[GGA-PBE] BaPbSr2Ti4O12 (No. 123): formation energy = -2.89 eV/atom
[r²SCAN] InGaTe5 (No. 82) (remark: doubtful: it includes the strain energy of another functional's geometry): formation energy = -0.30 eV/atom